formula	system	functional	remark	isotropic ⁶⁹Ga hyperfine coupling a [MHz]	axial ⁶⁹Ga hyperfine coupling b (A∥ = a + 2b) [MHz]
GaN	Pt-on-Ga substitution (Pt_Ga), charge 0, spin 3/2, about C3v symmetry, nucleus: Ga with 4 N at 1.93 to 1.95 Å, 3.2 Å from the atom with the most spin, mean of 3 alike	DD-PBE0 on HSE06 geometries	the isotropic part lacks core polarization	-0.51	0.95
monoclinic Ga2O3	Co-on-Ga substitution (Co_Ga), charge -1, spin 3/2, on the Ga site with 6 O at a mean 2.00 Å, about Cs symmetry, nucleus: Ga with 4 O at 1.84 Å, 3.26 Å from the atom with the most spin	DD-PBE0 on HSE06 geometries	the isotropic part lacks core polarization	2.63	0.47